{"formula": "chalcopyrite CuAlTe2(110)/tetragonal CdSnP2(110) junction, lattice match 3", "xc": "r²SCAN+rVV10", "remark": "this method missed its lab check", "valence band offset (CuAlTe2 relative to CdSnP2) [eV]": 0.48, "conduction band offset (CuAlTe2 relative to CdSnP2) [eV]": 1.21}
{"formula": "tetragonal ThOTe(001)/cubic BaSnO3(100) junction", "xc": "r²SCAN+rVV10 with HSE06 band edges", "valence band offset (ThOTe relative to BaSnO3) [eV]": 0.46, "conduction band offset (ThOTe relative to BaSnO3) [eV]": -1.58}
{"formula": "trigonal BaZnO2(10-10)/tetragonal Bi2O2Se(101) junction", "xc": "r²SCAN+rVV10 with HSE06 band edges", "valence band offset (BaZnO2 relative to Bi2O2Se) [eV]": -0.75}
{"formula": "cubic MgSe(100)/hexagonal WS2(0001) junction", "xc": "r²SCAN+rVV10 with HSE06 band edges", "valence band offset (MgSe relative to WS2) [eV]": -0.19, "conduction band offset (MgSe relative to WS2) [eV]": 0.84}
{"formula": "rock-salt MgO(100)/stannite Cu2CdSnTe4(001) junction", "xc": "r²SCAN+rVV10 with HSE06 band edges", "valence band offset (MgO relative to Cu2CdSnTe4) [eV]": -2.16, "conduction band offset (MgO relative to Cu2CdSnTe4) [eV]": 4.02}
{"formula": "monoclinic Nb2O5(100)/SiC(110) (F-43m) junction", "xc": "r²SCAN+rVV10 with HSE06 band edges", "valence band offset (Nb2O5 relative to SiC) [eV]": -2.07, "conduction band offset (Nb2O5 relative to SiC) [eV]": -0.18}
{"formula": "cubic HfO2(110)/rhombohedral ZnSnF6(01-12) junction", "xc": "r²SCAN+rVV10 with HSE06 band edges", "valence band offset (HfO2 relative to ZnSnF6) [eV]": 3.28, "conduction band offset (HfO2 relative to ZnSnF6) [eV]": 2.38}
{"formula": "hexagonal ZnO(10-10)/monoclinic As2Te3(100) junction", "xc": "r²SCAN+rVV10 with HSE06 band edges", "valence band offset (ZnO relative to As2Te3) [eV]": -1.51, "conduction band offset (ZnO relative to As2Te3) [eV]": 0.35}
{"formula": "cubic CsF(100)/chalcopyrite MgGeP2(001) junction", "xc": "r²SCAN+rVV10 with HSE06 band edges", "valence band offset (CsF relative to MgGeP2) [eV]": -4.23, "conduction band offset (CsF relative to MgGeP2) [eV]": 1.03}
{"formula": "tetragonal Rb2HgO2(001)/cubic Ca3SnO(110) junction", "xc": "r²SCAN+rVV10 with HSE06 band edges", "valence band offset (Rb2HgO2 relative to Ca3SnO) [eV]": -3.10, "conduction band offset (Rb2HgO2 relative to Ca3SnO) [eV]": 0.05}
{"formula": "tetragonal CuInSe2(101)/tetragonal CuGaSe2(101) junction, lattice match 2", "xc": "HSE06", "remark": "not checked against measurements", "valence band offset (CuInSe2 relative to CuGaSe2) [eV]": 0.05, "conduction band offset (CuInSe2 relative to CuGaSe2) [eV]": -0.58}
{"formula": "tetragonal InGaP2(112) [zincblende (110)]/tetragonal AlInAs2(100) [zincblende (110)] junction, lattice match 4", "xc": "HSE06", "remark": "not checked against measurements", "valence band offset (InGaP2 relative to AlInAs2) [eV]": -0.30, "conduction band offset (InGaP2 relative to AlInAs2) [eV]": 0.08}
{"formula": "hexagonal K3As(0001)/cubic SrS(100) junction", "xc": "r²SCAN+rVV10 with HSE06 band edges", "valence band offset (K3As relative to SrS) [eV]": 2.07, "conduction band offset (K3As relative to SrS) [eV]": -0.62}
{"formula": "cubic InP(110)/cubic CdS(110) junction", "xc": "HSE06", "valence band offset (InP relative to CdS) [eV]": 0.92, "observed": "the interface of InP with CdS: valence band offset = 0.77 eV (InP's edge is the higher, (110) face, crystalline CdS on InP(110), photoemission)"}
{"formula": "cubic CdS(110)/tetragonal AlGaAs2(100) [zincblende (110)] junction, lattice match 3", "xc": "r²SCAN+rVV10", "remark": "this method missed its lab check", "valence band offset (CdS relative to AlGaAs2) [eV]": -1.09, "conduction band offset (CdS relative to AlGaAs2) [eV]": -0.94}
{"formula": "tetragonal BaAu2O4(100)/4H SiC(10-10) junction", "xc": "r²SCAN+rVV10 with HSE06 band edges", "valence band offset (BaAu2O4 relative to SiC) [eV]": -0.70, "conduction band offset (BaAu2O4 relative to SiC) [eV]": -0.84}